Simulation summary

At the HSE06-D3(BJ)//r2SCAN+rVV10 level, the reaction O-Y(MeCp)2* + H2O → O-Y(MeCp)(OH)* + MeCpH (co-reactant's ligand exchange; following O-H* + Y(MeCp)3 → O-Y(MeCp)2* + MeCpH; the grafted Y is bonded to one O and one OH of the surface) on α-cristobalite SiO2(101) slab with 4.9 single Si–OH groups per square nanometer of surface (in-plane supercell area of 1.63 nm²) (remark: r2SCAN+rVV10 missed its lab check on barriers; the path ends above the lowest product, and the step's own rise may be far lower) shows a largest energy rise from any state to any later state along the reaction coordinate, including product desorption of 1.72 eV.